Relaxed structures from a DFT study of these cases:
- H2 adsorbed on a full inhibitor layer of bis(dimethylamino)dimethylsilane (bound by SiMe2(NMe2)2 → SiC4H12N* + C2H6N*; 1.3 per nm²) on bare C54-TiSi2(001)
- the reaction C4H12NSi* + H2 → C4H13NSi + H* at a full inhibitor layer of bis(dimethylamino)dimethylsilane (bound by SiMe2(NMe2)2 → SiC4H12N* + C2H6N*; 1.3 per nm²) on bare C54-TiSi2(001)

They can include metastable forms and reference structures, such as a clean host or a free molecule. Learned potentials proposed many of the starting structures, and made any amorphous part.

A slab (C12H36N4Si66Ti32), relaxed in r2SCAN+rVV10 with the first 48 atoms held:
150
Lattice="12.5473 0 0 -1.763 12.492 0 0 0 27.5" pbc="T T F"
Si 4.962 0.254 6
Ti 2.242 0.781 6
Si 12.07 1.307 6
Si 9.447 1.816 6
Ti 6.727 2.342 6
Si 4.008 2.869 6
Si 1.384 3.377 6
Ti 11.212 3.904 6
Si 8.493 4.43 6
Si 5.869 4.939 6
Ti 3.15 5.465 6
Si 0.43 5.992 6
Si 10.354 6.5 6
Ti 7.634 7.027 6
Si 4.915 7.553 6
Si 2.292 8.062 6
Ti -0.428 8.588 6
Si 9.4 9.115 6
Si 6.776 9.623 6
Ti 4.057 10.15 6
Si 1.338 10.676 6
Si -1.286 11.184 6
Ti 8.542 11.711 6
Si 5.822 12.238 6
Ti 0 0 8.127
Si 9.828 0.527 8.127
Si 7.204 1.035 8.127
Ti 4.485 1.562 8.127
Si 1.765 2.088 8.127
Si 11.689 2.596 8.127
Ti 8.97 3.123 8.127
Si 6.25 3.65 8.127
Si 3.627 4.158 8.127
Ti 0.907 4.684 8.127
Si 10.735 5.211 8.127
Si 8.112 5.719 8.127
Ti 5.392 6.246 8.127
Si 2.673 6.773 8.127
Si 0.049 7.281 8.127
Ti 9.877 7.808 8.127
Si 7.158 8.334 8.127
Si 4.534 8.842 8.127
Ti 1.815 9.369 8.127
Si -0.905 9.896 8.127
Si 9.019 10.404 8.127
Ti 6.299 10.931 8.127
Si 3.58 11.457 8.127
Si 0.956 11.965 8.127
Si 3.556 0.514 10.248
Si 8.065 2.066 10.234
Si 10.796 8.86 10.237
Ti 4.518 12.485 10.223
Si 0.946 1.015 10.326
Ti 10.767 1.541 10.323
Si 5.407 2.592 10.322
Ti 2.706 3.114 10.307
Si -0.001 3.601 10.272
Si 9.865 4.181 10.285
Ti 7.182 4.694 10.323
Si 4.493 5.199 10.305
Si 1.833 5.714 10.252
Ti -0.875 6.242 10.298
Si 8.947 6.796 10.332
Si 6.287 7.342 10.276
Ti 3.58 7.822 10.332
Si 0.863 8.374 10.283
Ti 8.098 9.373 10.255
Si 5.361 9.896 10.322
Si 2.772 10.403 10.282
Ti 0.029 10.926 10.254
Si 9.86 11.448 10.267
Si 7.243 11.931 10.278
Si 3.234 1.667 12.336
Si 10.235 2.964 12.334
Si 7.647 3.179 12.315
Si -0.398 4.788 12.334
Si 6.707 6.193 12.339
Ti 1.286 7.006 12.346
Si 11.153 7.701 12.311
Ti 8.495 0.758 12.366
Si 5.827 1.226 12.376
Si 2.147 4.547 12.357
Si 4.109 6.42 12.374
Si 8.55 8.134 12.445
Si 0.528 9.665 12.439
Ti 10.333 10.137 12.389
Si 7.65 10.69 12.411
Si 4.97 11.242 12.374
Ti 2.29 11.725 12.401
Si -0.47 12.161 12.4
Si 11.166 0.17 12.497
Ti 0.437 2.322 12.545
Si 3.027 9.097 12.517
Ti 4.961 3.872 12.638
Ti 9.418 5.474 12.626
Ti 5.846 8.645 12.59
N 5.02 3.628 14.599
N 9.421 5.548 14.589
Si 11.447 0.819 14.738
N 0.228 2.089 14.811
H 7.657 4.407 14.817
Si 3.641 9.052 14.774
H 6.431 2.079 14.871
H 3.608 5.154 14.882
H 11.184 6.668 14.872
N 5.468 8.881 14.859
H 11.45 3.738 15.041
H 3.568 11.581 14.994
H 1.772 0.652 15.067
H 5.478 6.767 15.06
H 5.852 10.954 15.103
H 2.279 2.331 15.25
H 9.486 2.345 15.182
H -1.454 11.292 15.289
C 5.669 2.63 15.423
H 0.607 4.095 15.356
C 8.4 4.937 15.416
C 10.318 6.31 15.431
H 7.022 7.565 15.374
H 7.222 9.89 15.443
H 2.044 10.778 15.44
C 1.474 1.623 15.459
C -0.18 3.346 15.48
C 4.189 4.442 15.465
C 5.94 7.641 15.511
C 6.14 10.003 15.548
C 3.137 10.716 15.507
H 9.178 0.665 15.633
C 9.929 1.464 15.646
H 2.909 6.776 15.611
H 9.391 11.097 15.731
C 10.229 11.802 15.722
H 4.939 1.898 15.81
H 9.811 7.19 15.861
C 2.819 7.813 15.925
H 1.753 8.066 15.946
H 3.484 3.826 16.045
H 7.864 5.69 16.015
H 8.84 4.227 16.134
H 4.795 4.996 16.199
H 6.15 3.097 16.297
H 10.682 5.703 16.275
H 1.342 1.548 16.546
H -0.336 3.179 16.554
H 5.721 7.651 16.588
H 5.886 10.008 16.617
H 3.399 10.795 16.567
H 10.133 1.693 16.697
H 10.461 12.052 16.762
H 3.193 7.894 16.951
